{"formula": "C3H5N5", "sg": "P21/c", "case": "at 2 GPa", "xc": "r2SCAN+D3(BJ)", "longest distance from H to its first shell of neighbours [Å]": 1.088, "change in volume [%]": -10.22}
{"formula": "YGaCl6", "sg": "R-3", "xc": "optB88-vdW", "calculated band gap [eV]": 2.90}
{"formula": "Zn3Sn", "sg": "No. 221", "xc": "SevenNet-0 (machine-learned potential)", "energy of formation [eV/atom]": 0.11}
{"formula": "Mo3W2Nb3", "sg": "No. 71", "xc": "r²SCAN", "density of states within about 0.2 eV of the Fermi level [states/eV per atom]": 0.444}
{"formula": "SnAgAu2", "sg": "No. 123", "xc": "HSE12s", "density of states within about 0.2 eV of the Fermi level [states/eV per atom]": 0.233, "mean Fermi velocity [10⁵ m/s]": 11.72}
{"formula": "Ge5Se7", "sg": "C2/m", "case": "+2% uniaxial strain along [100]", "xc": "SevenNet-0 (machine-learned potential)", "volume [Å³/atom]": 26.0}
{"formula": "Sn2NbS5Se", "sg": "No. 156", "case": "-2.25% uniaxial strain along [11-20], other dimensions held", "xc": "HSE", "density of states within about 0.2 eV of the Fermi level [states/eV per atom]": 0.185}
{"formula": "Co10Mg2As3P", "sg": "No. 5", "xc": "MACE-MPA-0 (machine-learned potential)", "volume [Å³/atom]": 12.8}
{"formula": "AlSeF", "sg": "P-1", "xc": "DD-RSH-CAM", "calculated band gap [eV]": 5.00}
{"formula": "SnAlV6", "sg": "No. 148", "xc": "HSE", "calculated band gap [eV]": 0.00}
{"formula": "Sr4Li4AsPBi2", "sg": "No. 187", "xc": "TASK", "hole mass (harmonic mean over directions) [m_e]": 0.303}
{"formula": "Co3FeTi12", "sg": "No. 12", "case": "-3% biaxial strain in the (001) plane, other dimensions held", "xc": "r²SCAN", "mean distance to the nearest neighbour [Å]": 2.486, "shortest distance from Fe to its first shell of neighbours [Å]": 2.445, "longest distance from Fe to its first shell of neighbours [Å]": 2.671}
{"formula": "Zn2Pt3Mg3", "sg": "No. 71", "case": "+1.5% biaxial strain in the (001) plane", "xc": "GGA-PBEsol", "volume [Å³/atom]": 15.2}
{"formula": "Si2Ge3", "sg": "R3m", "case": "at 6 GPa", "xc": "GGA-PBEsol", "calculated band gap [eV]": 0.31, "experiment": "Si0.4Ge0.6 (alloy, amorphous): optical gap = 1.53 eV (film, hydrogenated (about 10 at.% H), E04 gap (absorption 10^4 cm-1), photothermal deflection spectroscopy)"}
{"formula": "Pb2AcNaS4", "sg": "No. 67", "xc": "HSE", "energy relative to the I4/mmm order [meV/atom]": 23.75}
{"formula": "YPt2Ge2", "sg": "I4/mmm", "xc": "vdW-DF-cx", "energy of formation [eV/atom]": -0.82}